* MoW2S3Se3, sheet: r2SCAN (remark: doubtful: it includes the strain energy of another functional's geometry) energy of mixing from WSSe and MoSSe as such sheets -1.895 meV/atom
* PtAg₃Cu₄ in R3m, rhombohedral: r2SCAN density of states within about 0.2 eV of the Fermi level 0.284 states/eV per atom